Calculated properties

HfMoCN (P3m1), (11-20) surface, 7.4 Å film | PBE | mean density of states in a window of roughly ±0.2 eV centred on E<sub>F</sub>: 0.533 states/eV per atom
Ga<sub>3</sub>Zr, slab cut parallel to the (100) plane, about 10 Å thick, with Cd for the outermost Ga | PBEsol | mean density of states in a window of roughly ±0.2 eV centred on E<sub>F</sub>: 0.650 states/eV per atom
CeLaTe<sub>6</sub> (Amm2), nanosheet, 1 layer | r2SCAN (remark: doubtful) | mean density of states in a window of roughly ±0.2 eV centred on E<sub>F</sub>: 0.377 states/eV per atom | spin polarization near the Fermi level: 46.88 %
Al<sub>3</sub>Cu (Pm-3m) | PBE | mean density of states in a window of roughly ±0.2 eV centred on E<sub>F</sub>: 0.352 states/eV per atom | mean Fermi speed: 12.88 10⁵ m/s
Hf3Ge2 (P4/mbm), (100) surface, 10.6 Å film | rev-vdW-DF2 | mean density of states in a window of roughly ±0.2 eV centred on E<sub>F</sub>: 0.876 states/eV per atom
CrGe<sub>2</sub>Si<sub>2</sub>W (Amm2) | PBE (remark: doubtful) | mean density of states in a window of roughly ±0.2 eV centred on E<sub>F</sub>: 0.172 states/eV per atom
PdPtZn<sub>2</sub> (Cmcm), (001) face, 4.0 Å film | PBE (remark: doubtful) | mean density of states in a window of roughly ±0.2 eV centred on E<sub>F</sub>: 0.340 states/eV per atom
IrRu (P-6m2), (11-20) face, 6.8 Å film | PBE | mean density of states in a window of roughly ±0.2 eV centred on E<sub>F</sub>: 1.472 states/eV per atom
L11 CoPt, (11-20) face, 9.3 Å film | PBEsol | mean density of states in a window of roughly ±0.2 eV centred on E<sub>F</sub>: 1.247 states/eV per atom | spin polarization near the Fermi level: -64.14 % | largest local spin magnetic moment μ<sub>spin</sub>: 2.010 μB
CrAu4 (I4/m), (110) surface, 9.3 Å film | PBE | mean density of states in a window of roughly ±0.2 eV centred on E<sub>F</sub>: 0.466 states/eV per atom | spin polarization near the Fermi level: 37.10 % | largest local spin magnetic moment μ<sub>spin</sub>: 3.393 μB
Hf4CN3 (R-3m) | r2SCAN | mean density of states in a window of roughly ±0.2 eV centred on E<sub>F</sub>: 0.255 states/eV per atom
CoPd (C2/m), (100) face, 13.1 Å film | PBE | mean density of states in a window of roughly ±0.2 eV centred on E<sub>F</sub>: 1.245 states/eV per atom | spin polarization near the Fermi level: -78.84 % | largest local spin magnetic moment μ<sub>spin</sub>: 2.014 μB
Ti2CuAl (Pmmm), (110) surface, 9.3 Å film | PBEsol | mean density of states in a window of roughly ±0.2 eV centred on E<sub>F</sub>: 1.184 states/eV per atom
Al<sub>5</sub>Cu (Cmmm) | PBEsol | mean density of states in a window of roughly ±0.2 eV centred on E<sub>F</sub>: 0.369 states/eV per atom
C<sub>2</sub>TaZr (P4/mmm), (110) face, 4.6 Å film | PBEsol | mean density of states in a window of roughly ±0.2 eV centred on E<sub>F</sub>: 0.323 states/eV per atom
NiRuSi<sub>2</sub>, slab cut parallel to the (110) plane, about 8 Å thick, with Co for the outermost Ru | LDA | mean density of states in a window of roughly ±0.2 eV centred on E<sub>F</sub>: 0.534 states/eV per atom
tricobalt boride (Co<sub>3</sub>B) (Pnma), (001) face, 8.7 Å film | PBEsol | mean density of states in a window of roughly ±0.2 eV centred on E<sub>F</sub>: 1.066 states/eV per atom | spin polarization near the Fermi level: -55.94 % | largest local spin magnetic moment μ<sub>spin</sub>: 1.552 μB
delta-titanium(II) hydride | RPBE | mean density of states in a window of roughly ±0.2 eV centred on E<sub>F</sub>: 0.563 states/eV per atom | mean Fermi speed: 1.945 10⁵ m/s
CHfNZr (R3m), (11-20) face, 4.9 Å film | PBEsol | mean density of states in a window of roughly ±0.2 eV centred on E<sub>F</sub>: 0.390 states/eV per atom
LuRu<sub>2</sub>Si<sub>2</sub> (I4/mmm), (100) face, 8.3 Å film | PBEsol | mean density of states in a window of roughly ±0.2 eV centred on E<sub>F</sub>: 0.700 states/eV per atom
K2NiF4-type Ba2RuO4 (I4/mmm), (001) surface, 20.0 Å film | PBEsol | mean density of states in a window of roughly ±0.2 eV centred on E<sub>F</sub>: 0.575 states/eV per atom
Ru (Fm-3m), (111) surface, 11.0 Å film | r2SCAN | mean density of states in a window of roughly ±0.2 eV centred on E<sub>F</sub>: 1.246 states/eV per atom
AuBi2 (Fm-3m) | PBEsol (remark: doubtful) | mean density of states in a window of roughly ±0.2 eV centred on E<sub>F</sub>: 0.271 states/eV per atom
InNa (Pm-3m), (110) face, 13.4 Å film | LDA | mean density of states in a window of roughly ±0.2 eV centred on E<sub>F</sub>: 0.529 states/eV per atom
C<sub>3</sub>Ta<sub>2</sub>Zr (P-3m1), (10-10) face, 5.6 Å film | WC | mean density of states in a window of roughly ±0.2 eV centred on E<sub>F</sub>: 0.551 states/eV per atom
C<sub>2</sub>NbTa (P-6m2), (11-20) face, 9.1 Å film | PW91 | mean density of states in a window of roughly ±0.2 eV centred on E<sub>F</sub>: 0.558 states/eV per atom
hcp Tc (P63/mmc), (10-10) surface, 7.1 Å film | vdW-DF | mean density of states in a window of roughly ±0.2 eV centred on E<sub>F</sub>: 1.206 states/eV per atom
AgW<sub>3</sub> (Cmmm), (010) face, 8.8 Å film | PBEsol | mean density of states in a window of roughly ±0.2 eV centred on E<sub>F</sub>: 0.846 states/eV per atom
NbRh, slab cut parallel to the (110) plane, about 8 Å thick, with Ir for the outermost Rh | LDA | mean density of states in a window of roughly ±0.2 eV centred on E<sub>F</sub>: 1.153 states/eV per atom
Al<sub>5</sub>Ni (P2/m) | PBEsol | mean density of states in a window of roughly ±0.2 eV centred on E<sub>F</sub>: 0.377 states/eV per atom
C<sub>3</sub>Hf<sub>4</sub>N (R-3m), (11-20) face, 4.9 Å film | LDA | mean density of states in a window of roughly ±0.2 eV centred on E<sub>F</sub>: 0.506 states/eV per atom
brezinaite (Cr3S4) (C2/m), (001) surface, 5.4 Å film | PW91 | mean density of states in a window of roughly ±0.2 eV centred on E<sub>F</sub>: 0.737 states/eV per atom | spin polarization near the Fermi level: 34.67 % | largest local spin magnetic moment μ<sub>spin</sub>: 2.705 μB